DFT results

[PBEsol] Y2ScGaN4 (R3m): static dielectric constant = 59.0
[PBEsol] RbAuSe₂O₈ (#2): static dielectric constant = 7.5
[PBEsol] A-type Y2O3 (P-3m1): static dielectric constant = 19.3 [measured: Y2O3 (cubic, Ia-3): static permittivity = 15]
[PBEsol] K₂CaZnF₆ (#225): static dielectric constant = 17.5
[PBEsol] Cs₂PbZn₂Se₄ (#12), at the lattice parameters of Cs₂PbZn₂S₄: static dielectric constant = 14.2
[r²SCAN] GeSe₂O₆ (#14), -0.5% (100) biaxial strain: static dielectric constant = 7.4
[PBEsol] BeZnSe₂ (#31): static dielectric constant = 9.1
[PBEsol] K3La3S3TeSe2 (Cm): static dielectric constant = 13.0
[PBEsol] LiGeNO (Pmmn): static dielectric constant = 22.4
[r²SCAN] Ga3AlPAs3 (Pmm2), +3% biaxial strain in the (001) plane (remark: doubtful): static dielectric constant = 12.9
[PBEsol] YAgO₂ (#194), at 16 GPa: static dielectric constant = 9.8
[r²SCAN+D3(BJ)-ATM] Na₃SbS₂Se₂ (#42): static dielectric constant = 11.8